Calculated properties

## CsRbOsO<sub>4</sub> in #82
DFT (r2SCAN) results
elastic-constant Debye temperature T<sub>D</sub>: 94.40 K

## La2Pt3InSi4 in C222
DFT (r2SCAN) results
lattice parameter a: 6.092 Å
b lattice parameter: 6.101 Å
unit cell dimension c: 10.26 Å

## KICl<sub>2</sub> in #194
SevenNet-0 (machine-learned potential) results
remark: doubtful: it relaxed to a cell whose proportions differ from the given one's by over 8%
ΔH<sub>f</sub>: -1.19 eV/atom

## La3Cu8Zn in P3m1, neutral Cu vacancy (next to 6 Cu, 5 La and 1 Zn), 36-atom cell
r²SCAN+SOC results
D(E) averaged from about 0.4 eV below to about 0.4 eV above E<sub>F</sub>: 0.543 states/eV per atom